According to r2SCAN meta-GGA, F on N's site near the interface of Si3N4 on the polar faces of GaN (3.2 Å into the GaN from interface 1, the Ga face, (0001), of GaN against Si3N4) (remark: one site in one model; shallow levels aren't counted) has a stable charge with the Fermi level at the VBM of GaN of 2 e and a stable charge with the Fermi level at the CBM of GaN of 0.00 e. According to r2SCAN meta-GGA, vacancy-mediated gold diffusion in palladium silicide (Pd2Si) [P-62m, hexagonal] (Pd-site substitutional–vacancy pair, vacancy also on the Pd site) (remark: not checked against measurements; activation energies built on it missed their lab check) has a migration barrier (along [001]) of 1.04 eV, a upper bound on the migration barrier (in all three dimensions) of 1.10 eV and a top of the highest hop in which the guest moves (above the lowest guest-vacancy pair) of 0.79 eV. According to r2SCAN meta-GGA, Sn on the Si site near the interface of Si4O5N2 on Si(001) (a-Si4O5N2 side, 1.2 Å from interface 2, local coordination 1 N + 3 O) (remark: one site in one model; includes a wider rearrangement of the stack; the same calculation in HSE06 missed its lab check) has an effective correlation energy U (charge -1) of -2.15 eV. At the r²SCAN with HSE06 band edges level, iridium substituting for silicon (IrSi) in silicon carbodiimide nitride (Si2CN4) [Aea2, orthorhombic] (remark: spin-orbit coupling matters here, and is left out; less sure for a partly filled d or f shell; a charge may not be stable; an unsure finite-size correction; the carriers may be the host's own; the host's gap may be too narrow) shows a transition level above valence band (-3/-4) of 5.50 eV and a transition level below conduction band (-3/-4) of 0.27 eV. According to LAK on r²SCAN geometries, an O atom (bonded to 2 In and 1 Ga; 3.22 Å from the defect) at an O vacancy (charge 0; the missing O was bonded to 3 In; nearest metals In at 1.9 Å, In at 1.9 Å, In at 2.5 Å, In at 3.0 Å and Ga at 3.4 Å) in amorphous phase of In-Ga-Zn-O with 3:2:1 cation stoichiometry (remark: such values missed their lab check; a learned potential made the glass) has a quadrupole coupling C_Q of ¹⁷O of -3.98 MHz. At the r²SCAN ΔSCF on r²SCAN+rVV10 geometries level, a C atom (in C2H5; bonded to 2 H and C, and to 2 Cu of the surface) of the adsorbed product of the step ZnEt2 → ZnEt* + Et* on bare Cu(100) surface (areal coverage of 0.99 per square nanometer) (remark: not checked against measurements; the product may have lower forms) shows a core-level C 1s binding-energy shift (relative to C bonded to 3 H and C in gaseous ZnEt2, after adding the adsorbate-free surface's work function) of -2.38 eV, an initial-state part of the C 1s shift (relative to C bonded to 3 H and C in gaseous ZnEt2, after adding the adsorbate-free surface's work function) of 1.21 eV and a final-state (screening) part of the C 1s shift (relative to C bonded to 3 H and C in gaseous ZnEt2, after adding the adsorbate-free surface's work function) of -3.59 eV. At the rev-vdW-DF2//r²SCAN+rVV10 level, the reaction Hf* + 4 F* + 2 pyridine(g) → Hf vacancy + HfF4(py)2(g) (py = pyridine) at a top Hf atom (originally bonded to 6 F; already out on the surface, 6.3 Å from its lattice site) on F-terminated m-HfO2(-111) (18.3 F nm⁻²) (1.31 nm² cell of a rebuilt version of the surface) (remark: not checked against measurements; the surface has many rebuilt forms, and lower ones may exist; the surface is metastable, as it has a lower form) shows an overall reaction energy per atom removed of 0.01 eV. According to r²SCAN+rVV10, P21/c HfO2 with 6.25% of the cations replaced by Ba, charge-balanced by O vacancies at 3.12% site concentration (coherent with the (001) plane of the polar phase at -2% biaxial strain, in its own most stable orientation, one SQS supercell (Hf30Ba2O62)) (remark: not checked against measurements; the monoclinic phase is strongly distorted) has a shortest edge of the pseudocubic cell of 4.913 Å, a middle edge of the pseudocubic cell of 5.173 Å and a longest edge of the pseudocubic cell of 5.450 Å. According to BEEF-vdW on rev-vdW-DF2 geometries, an ordered monolayer of the thiol C18H38S (R-SH → RS* + H*, R = octadecyl, H* on a surface anion) on clean monoclinic ZrO2(001) (remark: this kind of calculation missed its lab check; at one density or more, includes a rearrangement of the surface) has a packing density with the lowest energy per molecule (out of 2.48 and 3.73) of 2.48 molecules/nm². According to r2SCAN meta-GGA, polar orthorhombic (Pca21) Hf0.75Zr0.25O2 with Ca on 6.25% of the cation sites and compensating vacancies on 3.12% of the O sites (zero stress, single Hf23Zr7Ca2O62 SQS, single domain, axis 1 ∥ long axis, axis 3 ∥ P (fluorite reference)) (remark: not checked against measurements) has a piezoelectric constant e33 of -1.05 C/m², a piezoelectric constant e31 of -1.25 C/m², a piezoelectric constant e32 of -1.45 C/m², a piezoelectric constant e15 of -0.21 C/m² and a piezoelectric constant e24 of 0.55 C/m². At the r²SCAN+rVV10 level, a surface Mo atom (bonded to H and 10 Mo, and to C of the adsorbate; 0.1 Å above the adsorbate-free surface's top heavy atom; one of 2 alike) beside reacted SiH2(NEt2)2 (split into C8H21N2Si (on Mo) and H (on Mo)) on bare Mo(110) surface (areal coverage of 0.65 per square nanometer) (remark: other products may be lower) shows a bond length Mo-H of 1.99 Å, a shortest bond length Mo-Mo of 2.68 Å, a longest bond length Mo-Mo of 3.19 Å and a bond length Mo-C (to the adsorbate) of 2.46 Å. At the RPBE//rev-vdW-DF2 level, the reaction Co(acac)3* → Co(CH3C(O)CHC(CH2)O)(acac)2* + H* on Co/Si-terminated CoSi(100) precovered with 5.1 Cl per nm² (1.56 nm² cell, acac: acetylacetonate) (remark: the reactant is unbound in this method, so this means little) shows an activation barrier from the adsorbed reactant of 5.11 eV.